| compound | system | functional | remark | result |
|---|---|---|---|---|
| bare Mo(110) | reaction Mo(NMe2)4 → Mo(NMe2)3* + NMe2* (Mo(NMe2)4 = tetrakis(dimethylamido)molybdenum) at a full inhibitor layer of butanethiol (bound by BuSH → C4H9S* + ½ H2; 5.9 per nm²), 1.54 nm² cell, gas at 10 Pa | transition-state theory on rev-vdW-DF2//r2SCAN+rVV10 | not checked against measurements; a surface atom is drawn up, over an unknown barrier; from a constrained structure, not a true saddle; with estimated vibrations | base-10 logarithm of the unimolecular rate constant from the adsorbed state in s⁻¹ at 250 °C -63.6 |
| the reaction CH3O* → CH3* + O* on Ru(10-11) | - | rev-vdW-DF2 | - | C-O separation at the saddle point for the dissociating bond 1.88 Å; transition-state imaginary-mode wavenumber with immobile slab atoms, sign dropped 603 1/cm; net Bader charge of the adsorbate at the transition state -0.59 e; ZPE difference between transition state and initial state -0.12 eV |
| the (-103) twin boundary in monoclinic HfO2 | - | GGA-PBEsol | from thin grains and few k-points, so it can be tenths of an eV off; the two grains' band edges are offset, which narrows the gap; a lower structure may exist; may depend on the cell's size | highest occupied level relative to the bulk VBM 0.16 eV; lowest unoccupied level relative to the bulk conduction band minimum -0.05 eV |
| rock-salt AlN co-doped with 12.5 at.% Mg and 12.5 at.% Hf (cation basis) | 0 GPa, Al$_{36}$Mg$_6$Hf$_6$N$_{48}$ quasirandom supercell, single configuration | r2SCAN+rVV10 | not checked against measurements | unit-cell edge length a 4.157 Å |
| In-Ga-Zn oxide (amorphous, 1:2:1 metal atomic ratio) | In atom (bonded to 6 O; 3.46 Å from the defect) at interstitial H (charge -1; as a hydroxyl; nearest metals Zn at 2.5 Å, Zn at 2.5 Å, Zn at 2.5 Å, Ga at 3.2 Å and Ga at 3.2 Å) | r²SCAN | such values missed their lab check, which had only other elements; a learned potential made the glass; metals trap two of the electrons, and in HSE06 such forms are almost never as stable as charge +1; includes a lasting rearrangement of the glass | ¹¹⁵In NMR quadrupolar coupling parameter C_Q -187 MHz; quadrupolar asymmetry 0.52 |
| Mg/Hf co-substituted wurtzite-type AlN with cation fractions x_Mg = 25% and x_Hf = 25% and the dopants fully segregated to every second cation plane normal to [0001] | variable-cell relaxation to zero stress, Al$_{24}$Mg$_{12}$Hf$_{12}$N$_{48}$ supercell | HSE | the same calculation in r2SCAN+rVV10 missed its lab check | electromechanical coupling factor kt² 18.4 % |
| In2O3 (Ia-3) with Sn on 6.25% of the In sites (1.9×10²¹ cm⁻³) | periodic array of neutral dopants, site beside 6 O, at the undoped r2SCAN lattice, site symmetry -3, no spin-orbit coupling | r²SCAN | the same calculation in HSE06 missed its lab check; another form is close in energy, and other methods may prefer it | calculated shift in bandgap energy from the undoped to the doped crystal (host-like band edges) -0.081 eV |
| gaseous IrCp(CNMe) | name: (cyclopentadienyl)(methyl isocyanide)iridium | ωB97M-V//ωB97X-D3(BJ) | a ground state's spin is unsure | energy of the relaxed cation relative to the cation at the neutral geometry -0.30 eV; energy change of the anion on relaxation from the neutral geometry -0.76 eV |
| brookite TiO2 with 1 Hf for Ti in 8 formula units | stress-free | HSE06 on r2SCAN+rVV10 geometries | the same calculation in r2SCAN+rVV10 missed its lab check; these methods wrongly put other TiO2 phases below rutile; the brookite cell's phonons weren't tested | ΔE vs. rutile -45.5 meV per formula unit |
| a-SiO$_2$ with a surface OH coverage of 4.1 per nm² | reaction OH* + toluidine → C7H8N* + H2O (toluidine = p-toluidine), 1.45 nm² supercell, gas pressure 10 Pa | transition-state theory on HSE06-D3(BJ)//r2SCAN+rVV10 | r2SCAN+rVV10 missed its lab check on sticking probabilities; one patch of a glass that a learned potential made; the slab has a lower form | log10 of the site-normalized net reaction rate in s⁻¹ at 150 °C, with competing channels neglected -8.1; log10 of the site-normalized net reaction rate in s⁻¹ at 250 °C, with competing channels neglected -6.8; log10 of the site-normalized net reaction rate in s⁻¹ at 350 °C, with competing channels neglected -6.1; log10 of the site-normalized net reaction rate in s⁻¹ at 450 °C, with competing channels neglected -5.5 |
| low-density amorphous InGaZnO$_4$ (5.24 g/cm³) | Zn atom (bonded to 4 O; 3.36 Å from the defect) at an O vacancy holding one H (charge -1; as H on metal; the missing O was bonded to 1 In, 1 Ga and 1 Zn; nearest metals Zn at 1.5 Å, Ga at 1.9 Å, In at 2.2 Å, Zn at 2.7 Å and In at 3.1 Å) | LAK on r2SCAN geometries | such values missed their lab check; a learned potential made the glass; metals trap two of the electrons, and in HSE06 such forms are almost never as stable as charge +1; the sign means little, as η is near 1 | QCC C_Q for Zn-67 17.6 MHz |
| CH$_3$N(ads) → CH$_2$N(ads) + H(ads) on the Co(0001) surface | - | RPBE//rev-vdW-DF2 | - | barrier height from the adsorbed reactant to the transition state 0.87 eV |